formula; space group; method; result
PrNiSi; P4/nmm, #129; SevenNet-0 (machine-learned potential); bulk modulus 48 GPa
TiPdGe; P-62m, #189; MACE-MPA-0 (machine-learned potential); formation energy -0.7 eV per atom